r²SCAN predicts that chalcopyrite MgGeAs2 has a magnetization M of 0.00 μ_B/atom.